Computed values

- AlB2-type titanium diboride, (10-11) face: the study of adsorption in HSE06 (starting from r2SCAN's structures) E_ads(O) from HSE06 -2.044 eV
- AsS (arsenic monosulfide) (Pbcn, No. 60): r2SCAN+rVV10 modulus of elasticity in shear 16 GPa, Young's modulus E 39 GPa
- AuAgS2 (C2/m, No. 12): DFT-HSE06 calculated Eg (direct) 1.24 eV, calculated Eg^SOC 0.23 eV
- NbSiO4 (Amm2): DFT-r2SCAN modulus of elasticity in shear 76 GPa, Young's modulus E 192 GPa
- NbTe5 (Cmcm, No. 63): r2SCAN+rVV10 magnetization M 0.00 μB/atom
- Pd5SrSb3 (Cmcm, No. 63): DFT-r2SCAN average volume per atom 21.3 Å³ per atom
- Ba2CuSi (Amm2), interstitial H: DFT-r2SCAN binding energy of an extra hydrogen atom to the host lattice 0.73 eV, relaxation volume of one H interstitial 9.2 Å^3, Δμ_tot of the cell upon incorporation of a single H atom 2.22 Bohr magnetons
- NbB (niobium monoboride) (Fm-3m, No. 225): DFT-r2SCAN ρ_calc 7.03 g/cc, cohesive energy per atom 6.97 eV atom⁻¹, total density of states (TDOS) at EF 0.195 per eV per atom; vs experiment: NbB (Cmcm): density = 7.5 g/cm³ (theoretical (X-ray) density)
- AgCu9 (Pmmm, No. 47), (001) face: the study of adsorption in HSE06 (starting from r2SCAN's structures) E_ads(H) from HSE06 -0.17 eV, E_ads(S) from HSE06 -1.64 eV, E_ads(H) − E_ads(S) (HSE06) 1.47 eV
- TaScN2 (R-3m, No. 166): DFT-r2SCAN average volume per atom 10.8 Å³ per atom
- RuRhS4 (P21/c, No. 14): DFT-r2SCAN magnetization M 0.00 μB/atom
- B2 AgSc: DFT-PBEsol ρ_calc 6.56 g/cc, energy above the convex hull of competing phases -25 meV atom⁻¹, total density of states (TDOS) at EF 0.76 per eV per atom
- W7Ta (Im-3m, No. 229): r2SCAN+rVV10 formation energy -0.06 eV atom⁻¹
- Sn2Bi2S5 (Pnma, No. 62): DFT-HSE06 calculated energy band gap 1.29 eV
- Ta8RbCs15I48 (F-43m, No. 216): r2SCAN+rVV10 formation energy -1.13 eV atom⁻¹
- GaBiO3 (R3m, No. 160): DFT-r2SCAN hydrogenic acceptor ionization energy EA 69.2 meV, aB* of a hydrogen-like acceptor 4.5 Å, hydrogenic donor ionization energy ED 12.5 meV, aB* of a hydrogen-like donor 23.9 Å, static dielectric constant for point-charge screening 24.2